First-principles data

monoclinic SnIn2CdAsP3 [Cm, no. 8]; PET-OMat-S (machine-learned potential); shear modulus (Hill average): 29.67 GPa; Young's modulus (Hill average): 75.16 GPa; energy of mixing from CdIn2SnAs4 and CdIn2SnP4 in the I-42m structure: 3.258 meV/atom; Poisson's ratio (Hill average): 0.267; longitudinal speed of sound in a polycrystal: 4.402 km/s; transverse speed of sound in a polycrystal: 2.483 km/s
rhombohedral SnCaN2 [R-3m, no. 166]; PET-OMAD-S (machine-learned potential); shear modulus (Hill average): 93.29 GPa; Young's modulus (Hill average): 231.5 GPa; elastic constant C11: 293.8 GPa; elastic constant C12: 97.89 GPa; elastic constant C13: 70.53 GPa; elastic constant C33: 276.5 GPa
tetragonal Pt2HfMgAs2 [I-42d, no. 122]; PET-OMAD-S (machine-learned potential); shear modulus (Hill average): 32.97 GPa; Young's modulus (Hill average): 90.47 GPa; elastic constant C11: 143.2 GPa; elastic constant C12: 107.6 GPa; elastic constant C13: 104.0 GPa; elastic constant C33: 142.8 GPa
orthorhombic PbSbO2I [Cmcm, no. 63]; MACE-MPA-0 (machine-learned potential); shear modulus (Hill average): 16.93 GPa; Young's modulus (Hill average): 44.45 GPa; Poisson's ratio (Hill average): 0.312; longitudinal speed of sound in a polycrystal: 2.956 km/s; transverse speed of sound in a polycrystal: 1.544 km/s; elastic Debye temperature: 181.3 K
tetragonal Ni4PdFe4Mn [P4mm, no. 99]; SevenNet-0 (machine-learned potential); shear modulus (Hill average): 59.88 GPa; Young's modulus (Hill average): 162.4 GPa; elastic constant C11: 283.0 GPa; elastic constant C12: 100.3 GPa; elastic constant C13: 163.6 GPa; elastic constant C33: 281.1 GPa
monoclinic GaY3La2Se4 [Cm, no. 8]; PET-OMAD-S (machine-learned potential); shear modulus (Hill average): 29.12 GPa; Young's modulus (Hill average): 76.83 GPa; highest zone-centre vibration of the computed cell: 194.2 cm⁻¹; energy of mixing from La5GaSe4 and Y5GaSe4 in the I4/m structure: 20.46 meV/atom; Poisson's ratio (Hill average): 0.319; longitudinal speed of sound in a polycrystal: 4.241 km/s
Rb4KH5 [R-3m]; GGA-PBEsol; shear modulus (Hill average): 9.36 GPa; Young's modulus (Hill average): 22.57 GPa; elastic constant C11: 24.54 GPa; elastic constant C12: 6.31 GPa; elastic constant C13: 7.41 GPa
Nb7Fe6 [R-3m]; MACE-MPA-0 (machine-learned potential); shear modulus (Hill average): 53.47 GPa; Young's modulus (Hill average): 146.2 GPa; elastic constant C11: 277.6 GPa; elastic constant C12: 152.0 GPa; elastic constant C13: 141.9 GPa; elastic constant C33: 237.7 GPa